Simulation summary

## complex of one oxygen vacancy and 2 hydrogen atoms near the interface of orthorhombic-phase Hf0.5Zr0.5O2(100) on amorphous SiO2, distance from interface 1 into the amorphous SiO2: 5.7 Å
r2SCAN results
remark: one site in one model; a metastable level in HSE06; the passivant doesn't stay bonded at the defect; includes a wider rearrangement of the stack; the same calculation in HSE06 missed its lab check
transition level above valence band of orthorhombic Hf0.5Zr0.5O2 (+4/+3): 0.93 eV